crystal; space group; system; theory; computed band gap [eV]
SiC2; P-3m1; (10-11) surface, 11.9 Å film; DFT-PBEsol; 0.00
CdMgO8S2; No. 38; -; DFT-r2SCAN; 4.59
Zn3Tl3AlGa2O12; Cm; -; HSE06@PBE; 2.03
BrCd2ClH2O2(11-20) surface; No. 156; thickness t = 3.7 Å; DFT-HSE06; 4.81